DFT results

crystal; space group; case; method; remark; density of states N(E) averaged over approximately EF ± 0.2 eV [states/eV per atom]
Ba₂SrAu₆(10-10) slab; P6/mmm, #191; film thickness 14.3 Å; r2SCAN; -; 0.247
PtPd₄Cu₄(001) slab; I4/mmm, #139; film thickness 7.4 Å; rev-vdW-DF2; doubtful; 0.929